DFT results

α-cristobalite SiO2(101) with 4.9 single silanols per nm², reaction B-O-H* + ZrCl4 → B-O-ZrCl3* + HCl (next cycle's ligand exchange; following O-H* + BCl3 → O-BCl2* + HCl and then O-BCl2* + H2O → O-BCl(OH)* + HCl and then O-BCl(OH)* + H2O → O-B(OH)2* + HCl; the grafted B is bonded to one O of the surface), 1.63 nm² cell
functional: r2SCAN+rVV10
zero-point correction to the barrier height measured from the adsorbed reactants: -0.15 eV
ΔZPE‡ relative to the separated reactants: -0.13 eV
ZPE correction to E_ads (before reaction): 0.01 eV
ZPE correction to the reaction energy from separated reactants to separated products: -0.14 eV

unpassivated, adsorbate-free Ge(001) surface, 2×1, reaction Sb(CH3)3(g) → Sb(CH3)2* + CH3* (dissociative adsorption; the two halves go to facing atoms of two dimer rows) at whichever two nearby dimer atoms give the lowest path (bare Ge and bare Ge), lateral cell area of 2.56 nm²
functional: r2SCAN+rVV10
ΔZPE‡ (transition state minus adsorbed state): -0.04 eV
zero-point correction to ETS, with the separated reactants as the zero of energy: -0.02 eV
ΔZPE_ads before reaction: 0.02 eV
zero-point correction to ΔE_rxn, from the separated reactants to the product: 0.02 eV

β-Si3N4(0001) surface with 6.0 NH2/nm² and 6.0 NH/nm², reaction N-SiI3* + NH3 → N-SiI2(NH2)* + HI (co-reactant's ligand exchange; following N-H* + SiI4 → N-SiI3* + HI; the grafted Si is bonded to one NH of the surface), lateral cell size 1.50 nm²
functional: r2SCAN+rVV10
zero-point correction to the barrier height measured from the adsorbed reactants: -0.07 eV
ΔZPE‡ relative to the separated reactants: 0.11 eV
ZPE correction to E_ads (before reaction): 0.18 eV
ZPE correction to the reaction energy from separated reactants to separated products: -0.08 eV

Si(100)-2×1 fully terminated by H–Si–Si–H dimers, reaction Si-H* + AlCl3 → Si-Cl* + AlHCl2 (ligand's swap with surface hydrogen), lateral cell size 1.18 nm²
functional: r2SCAN+rVV10
zero-point correction to the barrier height measured from the adsorbed reactants: -0.02 eV
ΔZPE‡ relative to the separated reactants: 0.00 eV
ZPE correction to E_ads (before reaction): 0.01 eV
ZPE correction to the reaction energy from separated reactants to separated products: -0.03 eV